DFT results

r2SCAN+rVV10 predicts that the short-circuited Mo(110)/Pca2_1-Hf0.5Zr0.5O2(001)/Mo(110) heterostructure (8 cation planes thick, ordered alloy, bcc Mo strained to fit the film, abrupt single-domain model, polarization counted from cubic fluorite, with Y in place of all the outermost cations and 1/2 O removed for each outermost cation at its top interface, polarized away from the top interface, at the interface that the polarization points toward) (remark: not checked against measurements; the film reconstructed here) has a number of contacts from film O to electrode Mo, normalized by interface area of 11.4 per nm², a minimum distance between O in the film and Mo in the electrode of 2.10 Å, an avg. contact length, film O to electrode Mo of 2.17 Å, a number of contacts from film Hf to electrode Mo, normalized by interface area of 12.6 per nm², a minimum distance between Hf in the film and Mo in the electrode of 2.81 Å and an avg. contact length, film Hf to electrode Mo of 3.28 Å.